1. Nb$_6$Zn$_7$ (space group R$\bar{3}$m), structure optimized with r2SCAN: DFT-r2SCAN product of bulk resistivity and electron mean free path for current along a, with constant mean free path 36.7 ×10⁻¹⁶ Ω m², resistivity–mean free path product for transport along c, constant-λ approximation 24.6 ×10⁻¹⁶ Ω m², ρ×λ figure of merit (constant mean free path, from the isotropic average of the conductivity tensor) 31.6 ×10⁻¹⁶ Ω m²
2. dissociative ionization of gaseous SnOI into SnI + O⁺ + 2 e⁻ by electron impact: PBE0-D3(BJ)//ωB97X-D3(BJ) (remark: not checked against measurements) thermochemical onset at 0 K 17.15 eV
3. OH on the Si-terminated PtSi(011) surface (axes b < a < c): rev-vdW-DF2 q$_{ads}$ (Bader) -0.79 e, Δφ on adsorption at 1.58 nm² per adsorbate -0.08 eV, highest harmonic vibrational frequency of the adsorbate 3699 cm⁻¹
4. hydroxyl-terminated α-Al$_2$O$_3$(0001) at a bridging OH coverage of 15.3 nm⁻², intact adsorbed AlMe2(OiPr), surface coverage 0.73 nm⁻²: r2SCAN on r2SCAN+rVV10 geometries ΔE$_{vac}$ relative to the adsorbate-free surface 0.72 eV